AM05 run on Y4BiSb3 (Pm-3m) (remark: doubtful: it includes the strain energy of another functional's geometry) finished: energy of mixing ΔE_mix (reference states: YBi and YSb, both in space group Fm3̄m) = 3.666 meV per atom